DFT results

compound & symmetry & case & theory & remark & result \\
\hline
surface step NH3* + Cl* ⟶ NH2* + HCl* on NiAl(100) terminated by Al & - & - & r²SCAN+rVV10//rev-vdW-DF2 & the same calculation in rev-vdW-DF2 missed its lab check; a lower minimum lies just before the saddle; a reactant or product has no intact minimum & ETS − EIS, with the reactants adsorbed separately as the initial state 1.85 eV \\
Mo(C6H6)2(ads) on β-Mo2N(001) (Mo/N-term.) & - & - & detailed balance with unit sticking on r²SCAN+rVV10//rev-vdW-DF2 & the same calculation in rev-vdW-DF2 missed its lab check on binding energies; an adsorbed state has a lower form, perhaps behind a barrier & log10 of the desorption rate constant in s⁻¹ at 300 °C 0.3; log10 of the desorption rate constant in s⁻¹ at 400 °C 2.8 \\
H in place of one Ta atom 1.2 Å below the Si-terminated TaSi2(10-12) surface & - & H sits at the side of the vacancy, whose formation is included & RPBE on rescaled rev-vdW-DF2 geometries & the same calculation in rev-vdW-DF2 missed its lab check on pure metals; metastable, as the impurity lies lower away from the site & substitution energy E_sub, H on Ta site, μ_H = ½ μ(H2, gas), μ_Ta = μ(bulk Ta) 2.68 eV; segregation energy ΔE_seg referenced to a like site 4.2 Å beneath the surface (negative values favour this site) -1.32 eV \\
zirconium disilicide & Cmcm & Na atom occupying a Zr lattice site (NaZr) & PBEsol on r²SCAN geometries & not checked against measurements & heat of solution of sodium (references: bulk Na and bulk Zr) 3.54 eV \\
wz-CdSe (P6_3mc) with 1.39% Al substitution on the Cd sublattice, 2.4×10²⁰ cm⁻³ & - & periodically arranged neutral dopants, cell fixed to the undoped r2SCAN+rVV10 one & DFT-r2SCAN & not checked against measurements & average relative change in lattice parameter for an unconstrained cell -0.021 %; eigenstrain along the c axis 0.037 %; strain ⊥ c expected on cell optimisation -0.050 %; linear lattice strain per unit dopant concentration -0.87 Å3; calculated shift in band-gap energy when only the dopants' lattice strain is included 0.000 eV \\
ferroelectric orthorhombic hafnium(IV) oxide & - & Ti–Y defect pair (TiHf–YHf), charge 0, spin 1/2, about C1 symmetry, nucleus: Ti with 7 O at 1.88 to 2.29 Å, part of the defect, 2.15 Å from the atom with the most spin & PBEsol on HSE06 geometries & transition-metal guests' couplings missed their lab check; a lower, rearranged state exists; the electron may be partly the host's own; the orbital term is left out, and may be large & axial component of the ⁴⁷Ti hyperfine tensor, (A∥ − a_iso)/2 0.00 MHz \\
reaction RhCp(CO)2(g) + 1/2 CH3OH(g) → Rh(s) + CpH(g) + 1/2 HCHO(g) + 2 CO(g) & - & - & ωB97M(2) with measured sublimation enthalpies & the same calculation in ωB97M-V missed its lab check & reaction enthalpy ΔH at T = 298 K 1.52 eV \\
(0001) surface of α-Al2O3, hydroxylated with 15.3 bridging OH per nm² & - & reaction O-H* + BEt3 → O-BEt2* + C2H6 (first ligand exchange), calculated in a cell of 1.37 square nanometers & rev-vdW-DF2//r²SCAN+rVV10 & not checked against measurements & pre-reaction adsorption energy (negative = energetically favorable) -0.70 eV; E(separated products) − E(separated reactants) at the best site found -1.26 eV \\
anatase TiO2 (I41/amd) with Ta on 6.25% of the Ti sites (1.8×10²¹ cm⁻³) & - & periodic array of neutral dopants, at the undoped r2SCAN lattice & DFT-r2SCAN & not checked against measurements & average relative change in lattice parameter for an unconstrained cell 0.305 %; eigenstrain along the c axis -0.098 %; strain ⊥ c expected on cell optimisation 0.507 %; linear lattice strain per unit dopant concentration 1.67 Å3; calculated shift in band-gap energy when only the dopants' lattice strain is included -0.036 eV \\
amorphous In-Ga-O with In:Ga = 1:5 & - & Ga atom (bonded to 5 O; 3.56 Å from the defect) at an O vacancy holding two H (charge 0; as two H on metals; the missing O was bonded to 3 Ga; nearest metals Ga at 1.9 Å, Ga at 1.9 Å, Ga at 2.1 Å, Ga at 3.1 Å and Ga at 3.6 Å) & HSE06 on r²SCAN geometries & such values missed their lab check; a learned potential made the glass & nuclear quadrupole coupling constant C_Q of ⁷¹Ga 23.5 MHz \\
amorphous Si2N2O with 1.7 NH2, 3.4 OH and 3.4 NH per nm² & - & etch step (*O)2Si(OH)2 + H2O(g) + H2O(g) → (*O)Si(OH)3 + *OH + H2O(g) (H2O breaking the Si-O back bond, with a second H2O as the proton's relay; once the site has reacted with 1 H2O), at the Si that starts bonded to O at 1.61, O at 1.62, O at 1.64 and O at 1.65 Å, whose 1.65 Å bond breaks, 1.18 nm² cell & HSE06-D3(BJ)//r²SCAN+rVV10 & not checked against measurements; its edge-sharing tetrahedra may be unusually reactive; one patch of a glass that a learned potential made; one site of one small amorphous model; the reference surface relaxed to a lower form; the surface is metastable, as it has a lower form & energy of reaction for infinitely separated reactants and products -0.74 eV; energy of reaction from infinitely separated reactants to surface-bound products prior to desorption -1.15 eV \\
reaction Co(Me-amd)* + H* → Co* + HMe-amd* on Co/Si-terminated CoSi2(110) & - & HMe-amd: N,N'-dimethylacetamidine, Me-amd: N,N'-dimethylacetamidinate & rev-vdW-DF2 & - & Co–N distance in the transition state, breaking bond 2.05 Å; transition-state N–H distance for the bond being formed 1.38 Å; magnitude of the imaginary vibrational wavenumber at the saddle point, slab kept rigid 1088 1/cm; Bader charge on the adsorbate in the transition state (net) -0.39 e; ZPE correction to the forward barrier -0.07 eV \\
niobium disilicide & P6_222 & Mg atom occupying a Nb lattice site (MgNb), rich limits from the elemental reference phases or the onset of spontaneous vacancy formation, neglecting secondary compound phases & RPBE on r²SCAN geometries & not checked against measurements & defect formation energy of dissolved Mg, Nb-rich chemical potentials, bulk Mg reference 2.78 eV; defect formation energy of dissolved Mg, Si-rich chemical potentials, bulk Mg reference 1.20 eV \\
H2O/2OH defect from one additional water molecule in amorphous In-Ga-Zn-O (cation composition 1:2:1) & - & EF = Ec, gaseous water as reference & HISS & a learned potential made the glass; not checked against measurements, and a related check on crystals missed; without dispersion & SD of ΔHf over void-adjacent sites, q = 0, 2 OH 0.42 eV \\
bixbyite yttrium sesquioxide & - & H–O defect pair (H_i–O_i), charge 0, spin 1/2, about C1 symmetry, nucleus: Y with 7 O at 2.25 to 2.36 Å, 2.25 Å from the atom with the most spin & PBEsol on HSE06 geometries & this charge is never the stable one; the isotropic part lacks core polarization & A_iso(⁸⁹Y) 6.14 MHz; anisotropic ⁸⁹Y hyperfine parameter b (A∥ = a + 2b) -0.71 MHz \\
aluminium nitride & - & B–B defect pair (BAl–BAl), charge +1, spin 1/2, about C1 symmetry, nucleus: N with 1 B at 1.66 Å and 3 Al at 1.93 to 1.95 Å, 2.49 Å from the atom with the most spin & DFT-HSE06 & - & p-projected spin magnetization within the atom's PAW sphere 0.060 electrons \\
non-crystalline Ga2O3 & - & O atom (bonded to 3 Ga; 2.65 Å from the defect) at an O vacancy holding two H (charge 0; as two H on metals; the missing O was bonded to 3 Ga; nearest metals Ga at 1.6 Å, Ga at 2.0 Å, Ga at 2.1 Å, Ga at 3.0 Å and Ga at 3.6 Å) & HSE06 on r²SCAN geometries & such values missed their lab check; a learned potential made the glass & C_Q (e²qQ/h) of ¹⁷O 6.21 MHz \\
amorphous In-Ga oxide (In:Ga = 2:1) & - & O atom (bonded to 2 In and 1 Ga at 1.86 to 2.07 Å), defect-free, quenched sample 8 & HSE06 on r²SCAN geometries & such values missed their lab check; a learned potential made the glass & C_Q (e²qQ/h) of ¹⁷O 5.63 MHz \\
hafnium(III) nitride & Fm-3m & Cr interstitial migration & DFT-r2SCAN & not checked against measurements & migration barrier in all three dimensions 0.75 eV; highest saddle-point energy along the Cr diffusion path relative to bulk Cr 9.25 eV \\
SrZrO3 (perovskite, 8 f.u.) with Nb-for-Zr substitution (×2) and Sr vacancy (×1) & - & zero-stress geometry in P1, lowest-energy atomic arrangement found, axes chosen so that apc ≤ bpc ≤ cpc & DFT (LDA) & the same calculation in r2SCAN+rVV10 missed its lab check; the cell is polar, so this may be a frozen ferroelectric's response & soft-mode frequency along the a axis 85 1/cm; soft-mode frequency along the b axis 217 1/cm; soft-mode wavenumber along c 194 1/cm; soft-mode share of the a-axis lattice permittivity 0.11; soft-mode dielectric strength normalised to the sum over all polar phonons (E ∥ b) 0.18; relative contribution of the soft mode to the lattice dielectric constant along c 0.11 \\
low-cristobalite SiO2(101) (single-silanol coverage: 4.9 nm⁻²) & - & band of the symmetric N-C stretch of CH3 bonded to N (mixed with the N-N stretch of NH bonded to Hf and N; one mode per cell) at the reacting site after the step O-HfCl3* + Me2NNH2 → O-HfCl2(NHNMe2)* + HCl (earlier: HfCl4 binds at O-H and loses Cl as HCl), cell covering 1.6 square nanometres & DFT-PBEsol & such values missed their lab check in r2SCAN+rVV10; the product may have lower forms & band position (harmonic approximation) 830 1/cm \\
C & Fd-3m & S on C's site, net spin 0 μB at charge +2 and 1 μB at charge +1 & DFT-r2SCAN & such values missed their lab check & luminescence band width at 0 K for capture of an electron by the defect with charge +2 0.33 eV; emission linewidth at 0 K for hole capture by the +1 charge state 0.45 eV \\
c-diindium trioxide & - & Te atom occupying an O lattice site (TeO), net magnetization 0 μB (q = +4), 1 μB (q = +3) & HSE06 + one-dimensional multiphonon theory & it has rearranged away from the named sites; one charge is never the lowest (negative U); from an extrapolated curve; such values missed their lab check badly, and real capture can be far faster & direct multiphonon electron capture cross-section at 300 K, charge state +4 5.5e-14 cm²; direct multiphonon electron capture cross-section at 150 K, charge state +4 3.5e-14 cm²; direct multiphonon electron capture cross-section at 450 K, charge state +4 5.9e-14 cm²; Cn (300 K, direct multiphonon capture, defect charge q = +4 before capture) 1.4e-06 cm³/s; activation energy of the electron capture cross-section near 300 K, charge state +4 0.01 eV \\
4H-SiC(1-100) with an overlayer of SiO2 & - & C atom (bonded to 1 C at 1.55 Å and 3 Si at 1.93 to 1.96 Å; bonded to the added C; 1.1 Å into the 4H-SiC from the interface) at interstitial C (charge 0; 0.9 Å into the 4H-SiC from the interface) in a stack & r²SCAN ΔSCF on HSE06 geometries & atoms' shifts narrowly missed their lab check; one small model of the interface; includes a wider rearrangement of the stack; atoms move off their sites & C 1s CLS vs. the mean BE inside defect-free 4H-SiC 0.99 eV \\